DFT results

monoclinic hafnium oxide (P2₁/c), Te dopant on an O site, O site surrounded by 3 Hf atoms averaging 2.08 Å away, m_tot(q = +3) = 1 μB, m_tot(q = +2) = 0 μB, q = +3 not in its ground-state configuration / HISS (remark: it has rearranged away from the named sites; one charge is never the lowest (negative U); such barriers missed their lab check, and real ones can be far lower) / classical e⁻ capture barrier (CCD curve crossing, q_initial = +3) 2.36 eV / Marcus electron-capture barrier, q = +3 2.30 eV
a-Si₃N₄ with 4.3 NH₂/nm² and 4.3 NH/nm², F atom (bonded to Si of the surface; F-surface Si 1.65 Å) of reacted XeF2 (split into Xe (with no bond to the surface) and 2 × F (on Si)), θ = 0.86 nm⁻² / r²SCAN ΔSCF on r²SCAN+rVV10 geometries (remark: its lab check passed, but had no case like this; one small patch, and a learned potential made the glass; the surface is metastable, as it has a lower form; other products may be lower) / F 1s core-level binding energy (CLBE, from the surface's pre-adsorption vacuum level, aligned to one measured peak) 689.14 eV
W at the Σ11 (113)[1-10] symmetric tilt grain boundary in bcc Mo, one solute atom per 0.99 nm² / DFT (PBEsol) (remark: only its sign in r2SCAN was checked against measurements) / Δ(2γ_int) per solute atom in the Rice-Wang model, solute at its most stable site on either fracture surface (negative = embrittling) -0.02 eV
an extra Rh atom in amorphous TaN, relaxed from the largest voids, mean over sites / PBEsol on r²SCAN geometries (remark: not checked against measurements; a learned potential made the glass) / E_sol (ref. bulk Rh) 0.18 eV
layered Sr-doped Pca2₁ HfO₂, Sr on 6.25% of cation sites filling adjacent cation planes ⊥ b in turn, with compensating vacancies on 3.12% of O sites, uniform switching with interconversion of polar and spacer layers, Hf₃₀Sr₂O₆₂ supercell, no external stress / DFT (r2SCAN) (remark: the same calculation in r2SCAN+rVV10 missed its lab check; real films switch at far lower fields) / homogeneous-switching coercive field from the path's steepest slope, forward 16.2 MV/cm / intrinsic coercive field for backward switching, from the steepest slope of the energy path 11.6 MV/cm
dissociative electron attachment to gas-phase NbCl₃ yielding Cl⁻ and NbCl₂ / CCSD(T)//ωB97X-D3(BJ) (remark: not checked against measurements) / E_th (thermochemical, 0 K) 0.73 eV
a-In-Zn-O (cation ratio In:Zn = 1:3), In atom (bonded to 6 O; to 5 O without the defect; 2.62 Å from the defect) at interstitial H (charge -1; as a hydroxyl; nearest metals Zn at 2.2 Å, Zn at 2.3 Å, In at 2.5 Å, In at 2.6 Å and In at 2.6 Å) / DFT (r2SCAN) (remark: not checked against measurements; a learned potential made the glass; it may ionize in a larger cell; metals trap two of the electrons, and in HSE06 such forms are almost never as stable as charge +1; includes a lasting rearrangement of the glass; without the cell's charged background, about 0.2 eV higher per unit of positive charge; with the core hole its sign may differ) / initial-state indium 1s core-electron binding energy minus its mean value in the film without defects -0.45 eV / defect-induced initial-state shift in the In 1s binding energy of the same atom -0.44 eV
gas-phase reaction Ge(dmae)2 → Ge(dmae) + dmae, dmae: 2-dimethylaminoethoxo / a collision-limit estimate on CCSD(T)//PBE0-D3(BJ) (remark: not checked against measurements) / log₁₀ of the upper-bound high-pressure-limit rate coefficient in s⁻¹ at 200 °C -23.8 / log₁₀ of the upper-bound high-pressure-limit rate coefficient in s⁻¹ at 300 °C -15.9 / log₁₀ of the upper-bound high-pressure-limit rate coefficient in s⁻¹ at 400 °C -10.3
beta-gallium oxide, Na interstitial, best-case growth conditions for incorporation, μ_Na = -1.34 eV with the elemental standard state as zero / r²SCAN with HSE06 band edges + a hydrogenic model with r²SCAN's band mass (remark: a lower state may be missing; not checked against measurements) / E_form at the VBM (q = 0) 3.62 eV
La2Ru3Ge5 (Ibam), r2SCAN structure, axes c < a < b / LAK + Boltzmann transport with a constant mean free path (remark: the same calculation in r2SCAN missed its lab check; so anisotropic that a polycrystal's value can lie far from the mean) / normal Hall coefficient at 295 K (low field along a, negative for n-type conduction) 11.2 ×10⁻¹⁰ m³/C / 295 K ordinary Hall coeff. (low field, B along b, − for electrons, + for holes) 63.3 ×10⁻¹⁰ m³/C / low-field ordinary Hall coeff. (295 K, B ∥ c, n-type negative) -0.974 ×10⁻¹⁰ m³/C / directional mean of the ordinary Hall coefficient for ω_cτ ≪ 1 at 295 K (R_H < 0 for electrons) 24.5 ×10⁻¹⁰ m³/C
ordered In₀.₁₂₅Al₀.₈₇₅N (Cm), Ca dopant on an In site, ordered alloy / hybrid DFT (HSE06) (remark: a lower state may be missing; not checked against measurements) / free-to-bound emission linewidth at 300 K (electron capture in charge state 0) 0.61 eV
RuAl (ruthenium aluminide) (Pm3̄m), Fe dopant on an Al site / RPBE (remark: not checked against measurements) / E_f − E_f,min for Fe sites, Ru-rich limit bounded by zero native defect formation energy 0.00 eV / E_f − E_f,min for Fe sites, Al-rich limit bounded by zero native defect formation energy 0.82 eV / formation energy relative to the most stable Fe site, at the midpoint of the chemical potential range 0.00 eV